DFT results

Q: What does DD-PBE0 on HSE06 geometries give for the Ca-Nb pair (CaHf–NbHf) in monoclinic HfO2 [P21/c] (charge 0, spin 1/2, about C1 symmetry, nucleus: Nb with 7 O at 1.86 to 2.32 Å, part of the defect, 3.73 Å from the atom with the most spin) (remark: transition-metal guests' couplings missed their lab check; this charge is never the stable one)?
A: The isotropic ⁹³Nb hyperfine coupling a is -0.90 MHz and the axial ⁹³Nb hyperfine coupling b (A∥ = a + 2b) is -0.23 MHz.